HISS run on V_O–N complex near the a-SiO2/a-InGaZnO4 interface, model 2, at a depth of 0.5 Å in amorphous InGaZnO4 from interface 1 (remark: one site in one model; the passivant doesn't stay bonded at the defect; includes a wider rearrangement of the stack; an unsure charge correction; the same calculation in HSE06 missed its lab check) finished: transition level above valence band of amorphous InGaZnO4 (+5/+4) = 1.07 eV